- beta-Si3N4 (space group P63/m), C on N's site next to a vacancy of N, charge -1, spin 1/2, on the N site with 3 Si at a mean 1.73 Å and the N site with 3 Si at a mean 1.74 Å, about Cs symmetry, nucleus: N with 3 Si at 1.73 to 1.74 Å, 4.16 Å from the atom with the most spin, mean of 2 alike: PBEsol on HSE06 geometries ¹⁴N isotropic hyperfine coupling constant 2.64 MHz, b(¹⁴N) in A∥ = a + 2b 0.21 MHz, e²Qq/h (¹⁴N) -2.19 MHz, spin-up minus spin-down electron count in the atom's Voronoi cell 0.005 electrons